According to HSE06, Ag2 Cl3 Na1 (I4/mmm, no. 139) has a calculated band-gap energy of 2.74 eV.
According to HISS, the (100) surface of PtNi2Ga (I-4m2) (5.6 Å film) has a calculated band-gap energy of 0.00 eV.
At the HSE06 level, the (11-20) surface plane of K1 Sc1 Se2 (P-3m1, no. 164) (slab thickness = 13.7 Å) shows a calculated band-gap energy of 2.42 eV.
At the HSE06 level, the (110) surface of Pd8Au2Te (C2/m) (11.6 Å film) shows a calculated band-gap energy of 0.00 eV.